Calculated properties

transition state for the gas-phase ligand-exchange reaction AlH(CH3)2 + SiH(CH3)3 → AlH2(CH3) + Si(CH3)4, on the singlet potential energy surface / ωB97X-D3(BJ) / breaking Al–C bond length: 2.04 angstrom / Mayer bond order of the breaking Al–C bond: 0.71 / breaking Si–H bond length: 1.70 angstrom / Mayer bond order of the breaking Si–H bond: 0.43 / distance between the Al and H atoms of the bond being made: 1.65 angstrom / Mayer bond order of the forming Al-H bond: 0.45